amorphous indium gallium oxide with an atomic In:Ga ratio of 1:1, In atom (bonded to 5 O; to 6 O without the defect; 3.77 Å from the defect) at an O vacancy (charge +2; the missing O was bonded to 1 In and 2 Ga; nearest metals In at 2.1 Å, Ga at 2.2 Å, Ga at 2.3 Å, Ga at 2.7 Å and Ga at 3.2 Å)
functional: r2SCAN
remark: not checked against measurements; a learned potential made the glass; includes a lasting rearrangement of the glass; without the cell's charged background, about 0.2 eV higher per unit of positive charge; with the core hole its sign may differ
In 1s binding energy shift without final-state effects, relative to the In average in the defect-free film: -0.01 eV
initial-state ΔBE(In 1s) vs. the same atom without the defect: 0.07 eV

Si4O5N2 glass, one HF molecule, transition state at the bottleneck of one cell, in a ring of 8 Si, 1 N and 7 O atoms, centered 2.34 Å from the nearest atom of the unperturbed glass, shortest contact H–O 1.80 Å
functional: r²SCAN+rVV10
remark: a learned potential made the glass; for the intact gas, which may also react with the glass; one of the path's saddles is unconfirmed, so the barrier may be too low; the top is approximate, as no saddle converged
net molecular charge (Bader): -0.02 e
intramolecular bond length: 0.945 angstrom
displacement of the most displaced atom of the amorphous host: 0.20 angstrom
host strain energy: 0.11 eV

Me-amd* + SiI* formation from SiIN(C(CH3)(NCH3))(CH3)* on (100)-oriented, Co/Si-terminated CoSi, Me-amd: N,N'-dimethylacetamidinate
functional: harmonic transition-state theory on RPBE//rev-vdW-DF2
remark: close to its periodic image, so may depend on the cell's size
common logarithm of the rate constant of the back reaction in s⁻¹ per site, at 300 °C and unit coverages: 4.5

amorphous gallium zinc oxide with an atomic Ga:Zn ratio of 1:1, O atom (bonded to 1 Ga and 3 Zn at 1.93 to 2.06 Å), defect-free, melt-quenched sample 2
functional: HSE06 on r²SCAN geometries
remark: such values missed their lab check; a learned potential made the glass
C_Q (e²qQ/h) of ¹⁷O: 2.26 MHz